- α-cristobalite SiO2(101) with 4.9 single silanols per nm², band of the Hf-O stretch of O bonded to C and Hf (2 modes per cell) at the reacting site after the step O-H* + Hf(OMe)4 → O-Hf(OMe)3* + MeOH, 1.6 nm² cell: r2SCAN+rVV10 (remark: the product may have lower forms; less sure, as it couples to atoms that were held) assigned motion's contribution to the vibrational band 66 %
- Si(111), with one H on each top Si atom, band of the rock of CH2 bonded to C and N (mixed with the rock of CH3 bonded to C; 3 modes per cell) at the reacting site after the step Si-H* + Hf(NEtMe)4 → Si-Hf(NEtMe)3* + HNEtMe, 1.2 nm² cell: r2SCAN+rVV10 (remark: the product may have lower forms) assigned motion's contribution to the vibrational band 46 %